{"compound": "O adsorbed on monolayer Sc on Hf(0001)", "method": "BEEF-vdW (VASP, free layers: 3, k points: 12, layers: 7)", "remark": "may be unconverged", "Φ(1/4 ML) − Φ(clean) [eV]": -0.06}
{"compound": "oxygen on -4%-strained Co_ML/Rh(111)", "method": "r2SCAN (our DFT code, free layers: 2, k points: 16, layers: 4)", "remark": "may be unconverged", "Φ(1/4 ML) − Φ(clean) [eV]": 0.48}
{"compound": "O-covered Ni monolayer on Ni/Cu(111) under a strain of -1%", "method": "the mean of r2SCAN and BEEF-vdW", "remark": "may be unconverged", "Φ(1/4 ML) − Φ(clean) [eV]": 0.93}